At the DFT (PBEsol) level, Tl$_4$In$_3$GaC$_6$ (Pm, No. 6) (remark: doubtful: the cell and its end members may not have kept one structure) shows an In$_3$Ga$_5$C$_6$–Tl$_5$In$_3$C$_6$ mixing energy (Pm endmembers as reference) of 23.20 meV atom⁻¹.
According to r2SCAN meta-GGA, a neutral In-on-K antisite (site 1 of 2) in K$_3$In$_2$Br$_5$ (I4/mmm, No. 139) (relative to the pure elements, supercell of 30 atoms) has a formation energy E$_f$ of 2.59 eV.
According to HSE06 hybrid DFT, a neutral As-on-Sb antisite in Al$_6$As$_5$Sb (Pmm2, No. 25) (calculated in a cell of 48 atoms) has a calculated largest gap near E$_F$ of 1.680 eV and a calculated energy of the lowest unoccupied state relative to the highest occupied state of 1.680 eV.
At the HSE06 hybrid DFT level, Ag$_2$HgSiS$_4$ (Pmn2$_1$, No. 31) shows a median photon energy of the optical transitions of 6.799 eV.
At the r2SCAN meta-GGA level, Sr substituting for Ba in BaCu2O2 (I41/amd) (1 in 6) shows a substitution energy of -0.11 eV.
According to DFT (PBEsol), the (11-20) surface of Hf4C3 (R-3m) (4.9 Å film) has a surface energy σ of 3.28 J/m^2.
At the HSE06 hybrid DFT level, CsHBr$_2$ (I4/mcm, No. 140) shows a formation enthalpy of -1.18 eV/atom.
At the rVV10 level, a sheet of RhTeBr (P3m1) (3 layers) (remark: doubtful) shows a work function φ of 4.18 eV.
At the DFT (PBEsol) level, Fr2PoCl4Br2 (I4/mmm) shows a θ$_D$^el of 108.8 K.
According to r2SCAN meta-GGA, Ga at the Mo position in A15 Mo$_3$Al (1/24 substitution) has a unit cell dimension a of 4.949 Å, an average distance from the dopant site to its 14 nearest neighbors of 2.882 Å and a ΔV$_{atom}$/V$_{atom}$ of 0.178 %.
At the SG4 level, In at the Si position in La$_3$CuSiS$_7$ (P6$_3$, No. 173) (1/4 substitution) shows a substitution energy of 2.02 eV.
According to DFT-LDA, the (110) face of CaAgGe$_2$ (Pnma, No. 62) (9.2 Å thick layer) (remark: doubtful: it includes the strain energy of another functional's geometry) has a surface energy σ of 1.07 J/m^2.
According to r2SCAN meta-GGA, a neutral Ge-on-Si antisite (next to 4 Ge) in SnSiGe$_2$ (Pm, No. 6) (calculated in a cell of 32 atoms) has an average outward displacement of the defect's nearest neighbors of 0.045 Å and a maximum host-atom displacement of 0.047 Å.
According to HSE06 hybrid DFT, Mg$_8$Sn$_2$Se$_5$STe$_4$ (Pm, No. 6) has a calculated energy band gap of 0.84 eV.
At the r2SCAN meta-GGA level, FeRh$_2$In (Fm$\bar{3}$m, No. 225) shows a unit cell dimension a of 6.206 Å, a calculated density of 10.46 g/cm³, a mean NN distance of 2.687 Å and a shortest interatomic distance of 2.687 Å.
At the r2SCAN+rVV10 level, the (100) face of Co$_2$PtNi (I4/mmm, No. 139) (3.6 Å thick layer) (remark: doubtful) shows a density of states within about 0.2 eV of the Fermi energy of 0.881 states/eV per atom.
According to DFT-LDA, Ba$_5$Mg$_4$Au$_4$ (P$\bar{1}$, No. 2) has a density of states within about 0.4 eV of the Fermi energy of 0.721 states/eV per atom.
At the HISS level, the (001) face of Zr$_6$N$_2$O (Pnnm, No. 58) (9.7 Å thick layer) (remark: doubtful: it includes the strain energy of another functional's geometry) shows a surface energy σ of 2.37 J/m^2.
At the HSE06 hybrid DFT level, Pt substituting for Ni in NiAg2CuO4 (P2/m) (1 in 4) shows a density of states within about 0.4 eV of the Fermi energy of 0.006 states/eV per atom, a total spin moment per cell of 4 μ_B and a highest spin magnetic moment among all atomic sites of 0.745 μ_B.
At the rMS-RPBEl level, Sb at the Cd position (next to 4 Te) in Cd$_4$STe$_3$ (Pmm2, No. 25) (1/16 substitution) (remark: doubtful: the moment doesn't fit the electron count, so bands are partly filled on this k-mesh) shows a total spin moment per cell of 0.749 μ_B and a highest spin magnetic moment among all atomic sites of 0.178 μ_B.
According to DFT (PBEsol), Mn$_3$B$_2$ (P4/mbm, No. 127) has a lowest zone-centre optic mode frequency (negative when imaginary) of 203.0 cm⁻¹.
According to HSE06 hybrid DFT, FrLi$_2$AgS$_2$ (C2/m, No. 12) has an average nearest-neighbor distance around Li (CN = 2) of 2.251 Å and an average nearest-neighbor distance around Ag (CN = 2) of 2.344 Å.
At the DFT (PBEsol) level, Sn at the In position (site 1 of 6) in In$_6$AlP$_6$As (R3m, No. 160) (1/18 substitution) (remark: doubtful: it relaxed to a cell whose proportions differ from the given one's by over 8%) shows a substitution energy of 0.94 eV.
At the r2SCAN+SOC level, the (10-10) surface of Hf2N (P-3m1) (13.9 Å film) shows a density of states within about 0.2 eV of the Fermi energy of 0.821 states/eV per atom.